First-principles data

compound	system	method	remark	initial-state O 1s core-level shift (CLS) from the mean O binding energy in the defect-free film [eV]	ΔEB(O 1s, initial state) with respect to the same site in the defect-free cell [eV]
a-In-Zn-O (cation ratio In:Zn = 2:1)	O atom (bonded to 3 In and 1 Zn; 2.61 Å from the defect) at interstitial H (charge -1; as H on metal; nearest metals In at 1.9 Å, In at 1.9 Å, In at 2.5 Å, In at 3.1 Å and In at 3.4 Å)	r2SCAN meta-GGA	not checked against measurements; a learned potential made the glass; the structure isn't a minimum in HSE06; usually not the lowest form at this charge; includes a lasting rearrangement of the glass; without the cell's charged background, about 0.2 eV higher per unit of positive charge; with the core hole its sign may differ	-0.11	0.18
a-In-Ga-O (cation ratio In:Ga = 2:1)	O atom (bonded to 3 In and 1 Ga; 3.54 Å from the defect) at interstitial H (charge +1; as a hydroxyl; nearest metals In at 2.3 Å, In at 2.6 Å, In at 2.7 Å, In at 2.7 Å and Ga at 3.0 Å)	r2SCAN meta-GGA	not checked against measurements; a learned potential made the glass; without the cell's charged background, about 0.2 eV higher per unit of positive charge; with the core hole its sign may differ	0.29	0.08
a-In-Ga-O (cation ratio In:Ga = 1:1)	O atom (bonded to 2 In and 1 Ga; 2.69 Å from the defect) (the higher in shift of 2 such) at an O vacancy holding two H (charge 0; as two H on metals; the missing O was bonded to 3 In and 1 Ga; nearest metals In at 1.9 Å, In at 2.1 Å, Ga at 2.4 Å, In at 2.5 Å and In at 3.9 Å)	r2SCAN meta-GGA	not checked against measurements; a learned potential made the glass; with the core hole its sign may differ	0.21	0.02
a-In-Ga-O (cation ratio In:Ga = 1:5)	O atom (bonded to 1 In and 2 Ga; 3.85 Å from the defect) at an O vacancy holding one H (charge -1; as H on metal; the missing O was bonded to 4 Ga; nearest metals Ga at 1.4 Å, Ga at 1.8 Å, Ga at 2.3 Å, Ga at 2.5 Å and Ga at 3.3 Å)	r2SCAN meta-GGA	not checked against measurements; a learned potential made the glass; it may ionize in a larger cell; metals trap two of the electrons, and in HSE06 such forms are almost never as stable as charge +1; without the cell's charged background, about 0.2 eV higher per unit of positive charge; with the core hole its sign may differ	0.57	-0.10
amorphous InGaZnO_x (In/Ga/Zn molar ratio 1/4/1)	O atom (bonded to 2 In, 1 Ga and 1 Zn; 1.97 Å from the defect) at an O vacancy (charge +2; the missing O was bonded to 2 Ga and 1 Zn; nearest metals Zn at 2.0 Å, Ga at 2.4 Å, Ga at 3.0 Å, Zn at 3.5 Å and In at 3.6 Å)	r2SCAN meta-GGA	not checked against measurements; a learned potential made the glass; without the cell's charged background, about 0.2 eV higher per unit of positive charge; with the core hole its sign may differ	0.21	0.72
a-In-Ga-O (cation ratio In:Ga = 1:2)	O atom (bonded to 1 In and 2 Ga; 2.85 Å from the defect) (the higher in shift of 2 such) at an O vacancy holding two H (charge +2; as one H on metal and a hydroxyl; the missing O was bonded to 3 Ga; nearest metals Ga at 2.0 Å, Ga at 2.1 Å, Ga at 2.3 Å, Ga at 2.8 Å and Ga at 3.1 Å)	r2SCAN meta-GGA	not checked against measurements; a learned potential made the glass; without the cell's charged background, about 0.2 eV higher per unit of positive charge; with the core hole its sign may differ	0.46	0.31
amorphous InGaZnO_x (In/Ga/Zn molar ratio 4/1/1)	O atom (bonded to 4 In; 3.23 Å from the defect) at an O vacancy (charge 0; the missing O was bonded to 4 In; nearest metals In at 1.9 Å, In at 2.2 Å, In at 2.3 Å, In at 2.7 Å and In at 3.9 Å)	r2SCAN meta-GGA	not checked against measurements; a learned potential made the glass; with the core hole its sign may differ	0.07	0.08
a-InGaZnO₄ model prepared by cooling at 3 K/ps	O atom (bonded to 2 In and 1 Zn; 3.92 Å from the defect) at an O vacancy with one H 3.6 Å away (charge -1; as H on metal; the missing O was bonded to 2 In and 1 Zn; the metals nearest to the vacant site are Zn at 1.4 Å, Ga at 1.5 Å, In at 2.4 Å, Zn at 2.9 Å and Zn at 3.5 Å)	r2SCAN meta-GGA	not checked against measurements; a learned potential made the glass; metals trap two of the electrons, and in HSE06 such forms are almost never as stable as charge +1; without the cell's charged background, about 0.2 eV higher per unit of positive charge; with the core hole its sign may differ	-0.65	-0.01
amorphous InGaZnO_x (In/Ga/Zn molar ratio 2/1/3)	O atom (bonded to 3 In and 1 Ga; 3.82 Å from the defect) at interstitial H (charge -1; as H on metal; nearest metals In at 1.8 Å, Ga at 1.9 Å, Zn at 2.5 Å, Zn at 3.2 Å and In at 3.3 Å)	r2SCAN meta-GGA	not checked against measurements; a learned potential made the glass; usually not the lowest form at this charge; includes a lasting rearrangement of the glass; without the cell's charged background, about 0.2 eV higher per unit of positive charge; with the core hole its sign may differ	-0.38	-0.32
amorphous Ga-Zn oxide (Ga:Zn = 1:2)	O atom (bonded to 1 Ga and 3 Zn; 3.13 Å from the defect) at an O vacancy holding one H (charge -1; as H on metal; the missing O was bonded to 1 Ga and 2 Zn; nearest metals Zn at 1.3 Å, Zn at 2.0 Å, Ga at 2.7 Å, Ga at 3.2 Å and Ga at 3.4 Å)	r2SCAN meta-GGA	not checked against measurements; a learned potential made the glass; metals trap two of the electrons, and in HSE06 such forms are almost never as stable as charge +1; without the cell's charged background, about 0.2 eV higher per unit of positive charge; with the core hole its sign may differ	0.47	-0.01
amorphous InGaZnO_x (In/Ga/Zn molar ratio 3/2/1)	O atom (bonded to 3 In and 1 Zn; 3.34 Å from the defect) at an O vacancy holding one H (charge -1; as H on metal; the missing O was bonded to 4 In; nearest metals In at 1.9 Å, In at 2.1 Å, In at 2.4 Å, In at 2.9 Å and Ga at 3.5 Å)	r2SCAN meta-GGA	not checked against measurements; a learned potential made the glass; it may ionize in a larger cell; metals trap two of the electrons, and in HSE06 such forms are almost never as stable as charge +1; without the cell's charged background, about 0.2 eV higher per unit of positive charge; with the core hole its sign may differ	0.21	-0.05
amorphous In-Ga-Zn oxide (In:Ga:Zn = 1:3:6)	O atom (bonded to 2 Ga and 1 Zn; 2.72 Å from the defect) at interstitial H (charge -1; as a hydroxyl; nearest metals Zn at 2.4 Å, Ga at 2.4 Å, Ga at 2.6 Å, Ga at 2.8 Å and Zn at 3.1 Å)	r2SCAN meta-GGA	not checked against measurements; a learned potential made the glass; metals trap two of the electrons, and in HSE06 such forms are almost never as stable as charge +1; without the cell's charged background, about 0.2 eV higher per unit of positive charge; with the core hole its sign may differ	0.07	-0.36
a-In-Zn-O (cation ratio In:Zn = 1:3)	O atom (bonded to 1 In and 2 Zn; to 1 In and 3 Zn without the defect; 3.62 Å from the defect) at an O vacancy (charge +2; the missing O was bonded to 4 Zn; nearest metals Zn at 1.5 Å, Zn at 1.9 Å, Zn at 2.8 Å, Zn at 2.9 Å and Zn at 3.0 Å)	r2SCAN meta-GGA	not checked against measurements; a learned potential made the glass; includes a lasting rearrangement of the glass; without the cell's charged background, about 0.2 eV higher per unit of positive charge; with the core hole its sign may differ	-0.50	0.05
a-Ga-Zn-O (cation ratio Ga:Zn = 1:5)	O atom (bonded to 3 Ga; 3.57 Å from the defect) at an O vacancy holding one H (charge -1; as H on metal; the missing O was bonded to 1 Ga and 3 Zn; nearest metals Ga at 1.6 Å, Zn at 1.8 Å, Zn at 2.1 Å, Zn at 2.7 Å and Ga at 3.2 Å)	r2SCAN meta-GGA	not checked against measurements; a learned potential made the glass; metals trap two of the electrons, and in HSE06 such forms are almost never as stable as charge +1; without the cell's charged background, about 0.2 eV higher per unit of positive charge; with the core hole its sign may differ	-0.10	-0.38
amorphous In-Ga-Zn oxide (In:Ga:Zn = 5:1:6)	O atom (bonded to 2 In and 2 Zn; 3.75 Å from the defect) at interstitial H (charge -1; as a hydroxyl; nearest metals Ga at 2.4 Å, In at 2.5 Å, Ga at 2.5 Å, Zn at 2.6 Å and Zn at 2.6 Å)	r2SCAN meta-GGA	not checked against measurements; a learned potential made the glass; it may ionize in a larger cell; metals trap two of the electrons, and in HSE06 such forms are almost never as stable as charge +1; includes a lasting rearrangement of the glass; without the cell's charged background, about 0.2 eV higher per unit of positive charge; with the core hole its sign may differ	-0.31	-0.03
amorphous InGaZnO_x (In/Ga/Zn molar ratio 2/3/1)	O atom (bonded to 2 Ga and 1 Zn; to 3 Ga without the defect; 2.80 Å from the defect) at an O vacancy (charge 0; the missing O was bonded to 1 In, 1 Ga and 1 Zn; nearest metals In at 1.8 Å, Ga at 2.0 Å, Zn at 2.2 Å, In at 3.3 Å and In at 3.5 Å)	r2SCAN meta-GGA	not checked against measurements; a learned potential made the glass; includes a lasting rearrangement of the glass; with the core hole its sign may differ	0.28	-0.39